LDA run on Ge4SiSn in #1, neutral Sn on the Ge site (site 3 of 8), 24-atom cell, from the pure elements (remark: doubtful: it includes the strain energy of another functional's geometry) finished: formation energy E_f = 0.0 eV
rVV10 run on AsPSTe2 in #12 finished: theoretical density = 5.071 g/cm3, mean NN distance = 2.717 angstrom, cell parameter a = 19.45 angstrom, b = 3.914 angstrom, unit cell dimension c = 6.811 angstrom, interaxial angle β in the conventional cell = 96.65 deg
PET-OMAD-S (machine-learned potential) run on Ge2Nb3SiTi3 in #189 finished: minimum optical phonon frequency ω_min at the Γ point (imaginary modes negative) = 137.6 cm^-1
HSE06 run on Ba3N2OZn in #123, (110) face, 11.5 Å film finished: computed band-gap energy = 1.3 eV
HSE06 run on Si5CGe4 in Cm, (010) surface, 3.7 Å film finished: ionisation energy = 5.5 eV
HSE06 run on C4NbScTiZr in #74 finished: formation energy = -0.8 eV/atom
r2SCAN run on Co2HfSi2 in #139, Rh atom occupying a Si lattice site, 1 in 10 finished: substitution energy = 2.1 eV
LDA run on Mg3O8V2 in #166, (0001) face, 9.1 Å film finished: ionisation energy = 7.3 eV
HISS run on CsPSSe2 in #71, (110) face, 5.7 Å film finished: computed direct band gap = 3.155 eV
r²SCAN+SOC run on AuAl in Cmcm, Cd substituting for Al, 1 in 12 finished: substitution energy = 0.6 eV
HISS run on Br2TaTe2 in #12 finished: electronic DOS in a window of about ±0.2 eV centered on the Fermi energy = 0.257 states/eV per atom
PBEsol run on β-NaFeO2-type CdGeN2 finished: cell volume per atom = 13 A^3/atom